Computed values

r2SCAN meta-GGA predicts that a Zn atom (bonded to 4 O; 3.68 Å from the defect) at an O vacancy holding two H (charge 0; as two H on metals; the missing O was bonded to 2 Ga and 1 Zn; nearest metals Ga at 1.6 Å, Ga at 2.1 Å, Zn at 2.1 Å, Ga at 3.2 Å and In at 3.5 Å) in amorphous indium gallium zinc oxide with an atomic ratio of In:Ga:Zn = 10:1:1 (remark: not checked against measurements; a learned potential made the glass; includes a lasting rearrangement of the glass; with the core hole its sign may differ) has an initial-state contribution to the Zn 1s binding energy shift from the average over Zn atoms in the defect-free film of -0.21 eV and an initial-state chemical shift of the Zn 1s XPS binding energy from the same atom's defect-free value of -0.61 eV.